Calculated properties

tetragonal GaRhSr(100) slab [P4/nmm, no. 129], 13.1 Å film by DFT-r2SCAN => average nearest-neighbor distance 2.675 angstrom, slab thickness between the outermost nuclei 11.26 angstrom, shortest interatomic distance 2.436 angstrom